pyrochlore-type Sc$_{2}$Si$_{2}$O$_{7}$, Sc-site vacancy by r2SCAN with HSE06 band edges → emission width at 300 K (electron capture at charge -2) 0.79 eV
K3DyAs2S8 (space group C2/c), (11-1) surface, ending in half a plane of K over half a plane of K, half a plane of K and S, from the bulk band edges by r2SCAN+rVV10 (remark: 4f levels left out) → electron affinity 2.38 eV
double perovskite Ba$_{2}$TmNbO$_{6}$, La incorporated on the Ba sublattice by r2SCAN with HSE06 band edges (remark: further charges may be stable) → zero phonon line (hole capture at charge 0) 4.02 eV, relaxation energy (hole capture at charge 0) 0.86 eV, mean phonon energy (hole capture at charge 0) 77 meV, lower bound on the Huang Rhys factor (hole capture at charge 0) 11.1, classical barrier to nonradiative capture (hole capture at charge 0) 2.93 eV, emission peak if radiative (hole capture at charge 0) 3.17 eV
Ni$_{0.75}$Ag$_{2.25}$Pt (space group Pm$\bar{3}$m), randomly substituted solid solution by r²SCAN → mean nearest neighbour distances (Ni–Ni) 2.65 Å, mean nearest neighbour distances (Ni–Ag) 2.82 Å, mean nearest neighbour distances (Ni–Pt) 2.73 Å, mean nearest neighbour distances (Ag–Ag) 2.82 Å, mean nearest neighbour distances (Ag–Pt) 2.83 Å